DD-r2SCANH gives YScIn2N4 (space group #166) (uniaxial strain ∥ [0001]: +1.6%) a theoretical smallest direct gap of 3.091 eV.

HSE gives CdBe2S2Se (space group #44) (uniaxial strain ∥ [100]: +1.6%) a theoretical smallest direct gap of 2.819 eV.

HSE predicts that HgGaAsS (space group #160) has a theoretical smallest direct gap of 0.836 eV and a hole mass (harmonic mean over directions) of 0.147 m_e.

GW (G0W0 from PBE) gives Rb2NaAsF6 (space group Fm-3m) a theoretical smallest direct gap of 7.548 eV.

Experimentally, AlSb (F-43m) has a smallest direct gap of 2.38 eV (sphalerite). HSE predicts that cubic aluminium antimonide has a theoretical smallest direct gap of 2.188 eV.

LDA gives SnSi7C8 (space group #216) a theoretical smallest direct gap of 1.405 eV.

GW (G0W0 from r2SCAN) predicts that ScAl2CNO (space group #166) has a theoretical smallest direct gap of 2.622 eV.

HSE06+D3(BJ) gives aluminium monotelluride (space group #166) (biaxial ε∥ = +0.75%, (0001) plane) a theoretical smallest direct gap of 2.034 eV.

WC gives NaGaS2 (space group P-3m1) a theoretical smallest direct gap of 1.883 eV.

r2SCAN+D3(BJ) gives NiAs-type beryllium monosulfide a theoretical smallest direct gap of 4.074 eV.

mTASK predicts that Al3As2Sb (space group #156) (+2% (0001) biaxial strain, out-of-plane dimension fixed) has a theoretical smallest direct gap of 2.200 eV.

HSE06+D3 gives LuSbCl6 (space group #5) a theoretical smallest direct gap of 4.526 eV.